DFT results

Crystal, Space group, Theory, C44 [GPa], Poisson's ratio (Voigt–Reuss–Hill average), Polycrystalline P-wave velocity [km s⁻¹], Polycrystalline shear wave velocity [km s⁻¹], Debye temperature derived from elastic moduli [K]
Cd2ZnTe3, P3m1, Stillinger-Weber (force field), 16.84, 0.312, 3.551, 1.857, 195.0